Within ωB97M-V//ωB97X-D3(BJ), the gas-phase dissociative electron attachment e⁻ + Cu(allyl)2 → Cu(allyl) + allyl⁻ (remark: not checked against measurements) is found to have a thermochemical threshold Eth(0 K) of 0.90 eV.

A Ga atom (bonded to 5 O; 3.56 Å from the defect) at interstitial H (charge -1; as H on metal; nearest metals Zn at 1.6 Å, Zn at 2.0 Å, Ga at 2.5 Å, In at 3.2 Å and In at 3.2 Å) in amorphous In-Ga-Zn oxide (In:Ga:Zn = 4:2:3) was studied in LAK on r²SCAN geometries (remark: such values missed their lab check; a learned potential made the glass; usually not the lowest form at this charge; the sign means little, as η is near 1), where its nuclear quadrupole coupling constant C_Q of ⁷¹Ga equals -6.0 MHz.

Within CCSD(T) with measured sublimation enthalpies, the reaction 2 MoOCl3(g) + 2/3 B2H6(g) → Mo(s) + MoO2Cl2(g) + 4/3 BCl3(g) + 2 H2(g) is found to have an enthalpy of reaction at 298 K of -2.64 eV.

Within transition-state theory on rev-vdW-DF2//r²SCAN+rVV10 (no better than guessing on published processes), the initial uptake of bis(tert-butylimido)bis(dimethylamido)molybdenum after the inhibitor butanal (100 Pa; a layer with a one-molecule gap in each cell wherever it stays) on uncovered W(110) vs. NH₂/NH-terminated amorphous Si₃N₄ (4.3 and 4.3 per nm² respectively) (precursor partial pressure 10 Pa) (remark: this method missed its lab check on sticking probabilities; first steps on ideal surfaces, not a film's selectivity; one patch of a glass that a learned potential made; the limits are for a further step that takes 1 s or no time; the slab has a lower form; this approach missed its lab check on selectivity; uptake on W(110) is rough) is found to have a lower limit of log10 of the uptake-rate ratio W(110)/Si₃N₄ at 350 °C of -13.9 and an upper bound of log_10(r_W(110)/r_Si₃N₄), r = uptake rate, at 350 °C of -11.8.

The reaction N-H* + MoO2Br2 → N-MoO2Br* + HBr at a full inhibitor layer of acetylacetone (enol) (bound by Hacac + NH2* → C5H7O2* + NH3; 3.4 per nm²) on a-Si₃N₄ slab terminated by NH₂ (4.3 nm⁻²) and NH (4.3 nm⁻²) (1.16 nm² slab cell, gas phase at 10 Pa) was studied in transition-state theory on HSE06-D3(BJ)//r²SCAN+rVV10 (remark: not checked against measurements; its edge-sharing tetrahedra may be unusually reactive; one patch of a glass that a learned potential made; other bonds change too; the separated products may be too high; the slab has a lower form; with estimated vibrations), where its −kB d ln k_des/d(1/T) of the gaseous product at 400 °C equals 0.61 eV and its common logarithm of k_des in s⁻¹ for the volatile product at 400 °C equals 10.9.

the gas-phase reaction InH2(nPr) → InH3 + propene was studied in ωB97M-V//PBE0-D3(BJ) (remark: not checked against measurements), where its 298 K reaction enthalpy equals 89.1 kJ mol⁻¹, its Gibbs free energy change of the reaction at 298 K and 1 bar equals 48 kJ mol⁻¹, its Gibbs free energy change of the reaction at 500 K and 1 bar equals 20 kJ mol⁻¹ and its Gibbs free energy change of the reaction at 700 K and 1 bar equals -9 kJ mol⁻¹.

Within scalar-relativistic MP2, a neutral Fe atom interacting with a neutral In atom in vacuum (lowest electronic state found, unrestricted calculation) (remark: less sure, as one determinant describes the pair poorly; unlike r2SCAN's) is found to have a net unpaired electron count at an internuclear distance of 1.5 Å of 5 and a net unpaired electron count at an internuclear distance of 1.6 Å of 1.

Within HSE, N on O's site next to N on O's site in monoclinic HfO2 in P21/c (charge +3, spin 1/2, on the O site with 3 Hf at a mean 2.08 Å and the O site with 3 Hf at a mean 2.08 Å, about C1 symmetry) is found to have a net unpaired spin on all hafnium atoms combined of 0.10 electrons, a net unpaired spin on all nitrogen atoms combined of 0.80 electrons and a net unpaired spin on all oxygen atoms combined of 0.11 electrons.

Within rev-vdW-DF2 on r²SCAN+rVV10 geometries, Co adatom on free-standing h-BN monolayer containing a four-atom nanopore (one N and its three nearest neighbours) with one H attached to each of its 6 rim atoms (remark: not checked against measurements) is found to have a ΔE‡ for passage through the sheet, relative to the landing site of 0.67 eV.

SiCl₃F(ads) → SiCl₂F(ads) + Cl(ads) on Si-terminated RhSi(011) (MnP type, axes b < a < c) was studied in harmonic transition-state theory on RPBE//rev-vdW-DF2 (remark: further bonds break past the saddle), where its log10(k_rev/s⁻¹) at 300 °C, per site at unit coverages equals -5.1 and its log10 of the reactive sticking coefficient at 300 °C equals -16.1.

Within LAK on r²SCAN geometries, an O atom (bonded to 3 In and 1 Ga; 3.70 Å from the defect) at an O vacancy (charge 0; the missing O was bonded to 3 In and 1 Zn; nearest metals Zn at 1.8 Å, In at 1.9 Å, In at 2.1 Å, In at 2.2 Å and In at 3.6 Å) in amorphous In-Ga-Zn oxide (In:Ga:Zn = 2:1:1) (remark: such values missed their lab check; a learned potential made the glass; includes a lasting rearrangement of the glass) is found to have a ¹⁷O NMR quadrupolar coupling parameter C_Q of -1.51 MHz.

The reaction GeH4(g) → GeH3* + H* (dissociative adsorption) at the two atoms of one dimer (bare Si and bare Si) on clean Si(001)-2×1, with one Ga atom in the nearest like top site that isn't bonded to the site (2.36 nm² cell) was studied in transition-state theory on rev-vdW-DF2//r²SCAN+rVV10 (remark: r2SCAN+rVV10 missed its lab check on barriers), where its lg(k/s⁻¹), adsorbed state → TS, at 800 °C equals 9.6 and its lg(k/s⁻¹), adsorbed state → TS, at 1000 °C equals 9.9.